First-principles data

cubic diindium trioxide, Si_In–Ga_In, charge +1, C1 symmetry, local vibrational mode: the 3rd highest of 4 found about its light atoms | r2SCAN meta-GGA (remark: its lab check passed, but had no case like this) | isotope shift of the harmonic wavenumber (³⁰Si in place of ²⁸Si at the defect's Si): -10.6 cm-1
clean W(110) surface, surface W atom (bonded to H and 10 W, and to C of the adsorbate; level with the adsorbate-free surface's top heavy atom; one of 2 alike) beside the adsorbed product of the step NMe2* → MeN=CH2* + H* (earlier: NMe2 is adsorbed alone), adsorbed at an areal density of 0.88/nm² | r²SCAN ΔSCF on r²SCAN+rVV10 geometries (remark: its lab check passed, but had no case like this; the product may have lower forms) | core-level W 4f7/2 binding energy (from the Fermi level, calibrated to one measured line): 31.27 eV | core-level W 4f7/2 binding-energy shift (relative to the substrate's own line): -0.12 eV | initial-state part of the W 4f7/2 shift (relative to the substrate's own line): 0.00 eV | final-state (screening) part of the W 4f7/2 shift (relative to the substrate's own line): -0.12 eV
amorphous In-Zn oxide (In:Zn = 5:1), O atom (of a hydroxyl; neighbours In at 2.26 Å (which has 6 O), In at 2.38 Å (6 O), In at 2.46 Å (6 O); H at 0.970 Å; 0.97 Å from the defect) at interstitial H (charge -1; as a hydroxyl; nearest metals In at 2.5 Å, In at 2.5 Å, In at 2.6 Å, In at 2.9 Å and In at 2.9 Å) | r2SCAN meta-GGA (remark: such values missed their lab check; a learned potential made the glass; the structure isn't a minimum in HSE06; it may ionize in a larger cell; metals trap two of the electrons, and in HSE06 such forms are almost never as stable as charge +1; includes a lasting rearrangement of the glass) | quadrupole coupling C_Q of ¹⁷O: -5.36 MHz | field-gradient asymmetry η: 0.34
HI* → H* + I* on F-precovered Ru(0001) (11.8 F/nm²), simulation cell of 1.02 nm² in the surface plane | rev-vdW-DF2 (remark: this method missed its lab check on clean surfaces' barriers; the clean surface's value is doubtful) | energy of the transition state less that on the clean surface, both relative to the gas: 0.80 eV
Si3H8* → SiH3SiHSiH3* + H* over Si-terminated NbSi2(10-12) in the presence of 7.8 CH3 per nm², simulation cell of 1.53 nm² in the surface plane | optB88-vdW//rev-vdW-DF2 (remark: the same calculation in rev-vdW-DF2 missed its lab check on clean surfaces' barriers; the surface itself rearranges; it may split as it lands; the barrier may be too high, as the path starts above the reactants' lowest state; the layer rearranges into a higher form than its reference, and a lower one may exist; may include a further rebuilding of the surface) | activation barrier from the adsorbed reactant: 1.52 eV
reaction Ni(CH2CHCH2)(Cp)* → Ni(CH2CHCH)(Cp)* + H* on Ni/Si-terminated NiSi(111) precovered with 7.8 Ni per nm², simulation cell of 1.16 nm² in the surface plane | r²SCAN+rVV10//rev-vdW-DF2 (remark: the same calculation in rev-vdW-DF2 missed its lab check on clean surfaces' barriers; the barrier may be far too high, as the path may not begin at the reactant's lowest pose; the clean surface was searched harder than the layer; it binds differently on the clean surface) | energy of the transition state less that on the clean surface, both relative to the gas: -2.28 eV
aqueous Si–N cleavage of the Si(NH2)2(OH)-N(SiH3)2 cluster model of SiN_x with water as the reactant and NH3 as the promoter, 3 extra explicit H2O, [etchant] = 1 M, associative alternative to the lowest pathway found | ωB97M-V/C-PCM//B3LYP-D4 (remark: this method missed its lab check; ωB97M-V's Si-N barriers are far below those from measured etch rates) | Gibbs energy barrier at 25 °C (largest rise from the reactants or any minimum reached first): 92.4 kJ/mol
GaN (gallium mononitride), Mn_Ga–Cd_Ga, charge -1, spin 2, about Cs symmetry, nucleus: Mn with 4 N at 1.87 to 2.01 Å, part of the defect and with the most spin | PBEsol on HSE06 geometries | net spin on the atom (in its Voronoi cell): 3.540 electrons
amorphous InGaZnO4 generated with a cooling rate of 3 K/ps, Zn atom (bonded to 5 O; to 4 O without the defect; 3.72 Å from the defect) at an O vacancy (charge +2; the missing O was bonded to 2 In and 1 Ga; nearest metals In at 2.0 Å, Ga at 2.1 Å, Ga at 2.5 Å, In at 2.7 Å and Ga at 3.3 Å) | HSE06 on r²SCAN geometries (remark: such values missed their lab check; a learned potential made the glass) | quadrupole coupling C_Q of ⁶⁷Zn: 15.1 MHz
polar Pca2₁ Hf0.5Zr0.5O2 with cation-site fractions of 6.25% Ba and 12.5% Nb, σ = 0, single SQS configuration, Hf13Zr13Nb4Ba2O64 | r2SCAN meta-GGA (remark: not checked against measurements) | lattice constant a: 5.311 Å | lattice constant b: 5.093 Å | lattice constant c: 5.106 Å
(001) facet of monoclinic-phase HfO2, fluorinated to 7.6 bridging F per nm², N atom (bonded to 2 H and C, and to Hf of the surface; donating an H bond to O) of intact adsorbed aniline, adsorbed at an areal density of 0.95/nm² | PBEsol ΔSCF on r²SCAN+rVV10 geometries (remark: its lab check passed, but had no case like this; one of several forms of this termination; the surface is metastable, as it has a lower form) | core-level N 1s binding energy (from the vacuum level of the adsorbate-free surface, calibrated to one measured line): 405.87 eV
the gas-phase oxidative addition Ir(MeCp) + H2S → IrH(MeCp)(SH) | PW6B95-D3(BJ)//ωB97X-D3(BJ) (remark: the same calculation in ωB97M-V missed its lab check on transition metals' reaction enthalpies; strong spin-orbit coupling is left out) | reaction enthalpy at 298 K: -364.3 kJ/mol
SiH(NMe2)3 adsorbed on bare InP(110), coverage 0.68 × 10¹⁴ cm⁻², molecular state | r²SCAN+rVV10 | net Bader charge on the adsorbate: 0.09 e | vacuum level shift on adsorption: -1.34 eV
zircon (ZrSiO4), Y_Zr–P_Si, +1 charge state, S = 1/2, symmetry close to Cs | DD-PBE0 on HSE06 geometries | net spin on all the O atoms: 1.04 electrons | net spin on all the P atoms: 0.00 electrons | net spin on all the Si atoms: -0.02 electrons | net spin on all the Y atoms: -0.01 electrons | net spin on all the Zr atoms: -0.01 electrons
sinoite (disilicon dinitride oxide), Al_Si–Al_Si, charge -1, spin 1/2, about C1 symmetry, nucleus: O with 1 Si at 1.59 Å and 1 Al at 1.70 Å, 2.81 Å from the atom with the most spin | PBEsol on HSE06 geometries | isotropic ¹⁷O hyperfine coupling a: -8.15 MHz | axial ¹⁷O hyperfine coupling b (A∥ = a + 2b): -3.84 MHz | quadrupole coupling eQVzz/h of ¹⁷O: -2.97 MHz | net spin on the atom (in its Voronoi cell): 0.024 electrons
Ge(100)-(2×1) with every dimer capped by one OH and one H, the OH groups aligned on one side of the row, surface O atom (bonded to H, and to Zn of the adsorbate; 0.7 Å below the adsorbate-free surface's top heavy atom) beside reacted ZnEt2 (split into C2H6OZn (with OH from the slab, on O) and C2H5 (on Ge)), adsorbed at an areal density of 0.78/nm² | HSE06 ΔSCF on r²SCAN+rVV10 geometries (remark: its lab check passed, but had no case like this; other products may be lower) | core-level O 1s binding energy (from the vacuum level of the adsorbate-free surface, calibrated to one measured line): 535.15 eV
bare β-Si3N4(0001), surface N atom (bonded to 3 Si; 0.4 Å below the adsorbate-free surface's top heavy atom) beside reacted CHF3 (split into CHF (on N) and 2 × F (on Si)), coverage 0.67 per nm² | r²SCAN+rVV10 (remark: the surface is metastable, as it has a lower form; other products may be lower) | shortest bond length N-Si: 1.69 Å | longest bond length N-Si: 1.94 Å
short-circuited Nb(110)/wurtzite GaN(0001)/Nb(110) capacitor, single domain, 8 cation planes thick, bcc Nb strained to the film's lattice | r²SCAN+rVV10 (remark: not checked against measurements; an electrode reconstructed; an interface reacted) | out-of-plane strain in the film's middle (relative to the bulk at the same in-plane lattice): 0.0 %
HfZrO4 (hafnium zirconate) [Pc, No. 7], W_Hf–Si_Hf, polar orthorhombic phase, Hf and Zr in alternate (001) planes, charge +2, atom: Si with 4 O at 1.65 to 1.69 Å, part of the defect | PBEsol ΔSCF on r²SCAN geometries (remark: such values missed their lab check; the frozen core may make Si's shifts 10 to 20% too large) | core-level Si 2p binding-energy shift (relative to Si on Hf's site at charge 0): 0.03 eV
short-circuited Cr(111)/wurtzite AlN(0001)/Cr(111) capacitor, single-domain film of 8 cation layers, sharp interfaces, bcc Cr electrodes strained to the film lattice | PBEsol with a finer k-mesh on r²SCAN+rVV10 geometries (remark: the same calculation in r2SCAN+rVV10 missed its lab check; an electrode reconstructed; includes any change in the interface's bonding) | change in the electron barrier on polarization switching (pointing away from the electrode minus toward it): -0.40 eV
c-boron monophosphide, Pt_i | HSE06 hybrid DFT (remark: a lower state may be missing; this method missed its lab check on levels) | zero phonon line (electron capture at charge +1): 1.58 eV
bare GaAs(110) surface, surface Ga atom (bonded to 3 As, and to C of the adsorbate; 0.1 Å below the adsorbate-free surface's top heavy atom) beside reacted GaEt3 (split into C4H10Ga (on As) and C2H5 (on Ga)), adsorbed at an areal density of 0.74/nm² | r²SCAN on r²SCAN+rVV10 geometries (remark: other products may be lower) | Bader charge of Ga (ground state): 0.88 e | Bader charge of Ga (with the core hole, counting its charge): 0.87 e
substitutional silicon defect (Si_C) near the SiO2-on-SiC interface (4H polytype, (1-100) plane), interface 2, 1.0 Å deep in SiC (4H polytype), site with Si coordination number 4 | HISS (remark: one site in one model; its rebonding leaves an atom further out short of a bond; the same calculation in HSE06 missed its lab check) | transition level above valence band of 4H-SiC (+2/+1): 0.22 eV
Ga2O3 in the amorphous phase, Ga atom (neighbours O at 1.81, 1.92, 1.97 and 2.05 Å; H at 1.70 Å; nearest metal Ga at 3.01 Å; 1.7 Å from the defect) at an O vacancy holding one H (charge 0; as H on metal; the missing O was bonded to 3 Ga; nearest metals Ga at 1.9 Å, Ga at 2.2 Å, Ga at 2.3 Å, Ga at 3.0 Å and Ga at 3.5 Å) | HSE06 on r²SCAN geometries (remark: not checked against measurements; a learned potential made the glass; this method's Ga and In couplings were 30 to 70% too small in two measured radicals; the isotropic part lacks core polarization; this form is never the stable one in HSE06) | isotropic ⁶⁹Ga hyperfine coupling: 194 MHz | principal ⁶⁹Ga hyperfine value (smallest in size): 186 MHz | principal ⁶⁹Ga hyperfine value (middle in size): 186 MHz | principal ⁶⁹Ga hyperfine value (largest in size): 210 MHz
bare RuAl(110), ordered monolayer of the thiol C6H5F9S (R-SH → RS* + ½ H2, R = 1H,1H,2H,2H-perfluorohexyl), 2.28 molecules per nm², 2 per cell | rev-vdW-DF2 (remark: r2SCAN+rVV10's magnetism here may be an artefact) | number of gauche bonds in the tails: 0 per cell | mean number of bonds to the surface: 2 per molecule | mean bond length from the molecule's S to the surface's Ru: 2.33 Å
AlN (aluminium nitride), S_N–C_N, charge +1, Cs symmetry, local vibrational mode: the only one, in a phonon gap | r2SCAN meta-GGA (remark: its lab check passed, but had no case like this) | harmonic wavenumber: 597 cm-1
HfSiO4 [I41/amd], F on O's site next to Si on Hf's site, charge 0, spin 1/2, about C1 symmetry, nucleus: Hf with 8 O at 2.05 to 2.30 Å, 3.17 Å from the atom with the most spin | HSE06 hybrid DFT | net spin on the atom (in its Voronoi cell): 0.000 electrons | net d spin on the atom (in its PAW sphere): -0.001 electrons
Ni2Si (dinickel silicide) [Pnma, No. 62], one extra Os atom, in a Ni site, the original Ni pushed off it | r2SCAN meta-GGA | Bader charge of Os: -0.84 e | magnetic moment of Os: 0 μB | relaxation volume: 22.0 Å³ | shortest Os-Si distance: 2.39 Å | shortest Os-Ni distance: 2.64 Å
Ir [Fm-3m], cleavage through a sheet of interstitial H in the (111) plane, 5.21 H per nm² or 1 per 3 primitive cells of the plane, neutral cell, cut between atomic planes 2.22 Å apart | r2SCAN meta-GGA | rigid separation energy (rigidly separated, far apart): 3.945 J/m²
α-cristobalite SiO2 (101) with silanol number αOH = 4.9 nm⁻² (single silanols), surface O atom (bonded to Si, and to Si of the adsorbate; 0.1 Å above the adsorbate-free surface's top heavy atom) beside the adsorbed product of the step O-SiH(NMe2)2* + H2O2 → O-Si(NMe2)2(OH)* + H2O (earlier: SiH(NMe2)3 binds at O-H and loses NMe2 as HNMe2), adsorbed at an areal density of 0.61/nm² | r²SCAN on r²SCAN+rVV10 geometries (remark: the product may have lower forms) | Bader charge of O (ground state): -1.64 e | Bader charge of O (with the core hole, counting its charge): -0.91 e
a-GaZnO (Ga:Zn = 1:5), O atom (bonded to 3 Ga; 2.89 Å from the defect) at an O vacancy holding one H (charge +1; as H on metal; the missing O was bonded to 1 Ga and 3 Zn; nearest metals Ga at 1.8 Å, Zn at 2.1 Å, Zn at 2.6 Å, Zn at 2.8 Å and Ga at 3.2 Å) | HSE06 on r²SCAN geometries (remark: such values missed their lab check; a learned potential made the glass) | quadrupole coupling C_Q of ¹⁷O: 5.30 MHz
extra Ir atom in hydrogenated amorphous silicon carbide (SiC:H) with 42% H, energetically preferred site of each cell, arithmetic mean over cells | PBEsol on r²SCAN geometries (remark: not checked against measurements; the glass is a bond-switching model; charge or spin leaves the guest in some cells) | transition level above valence band (+1/0): 0.65 eV | transition level above valence band (0/-1): 1.12 eV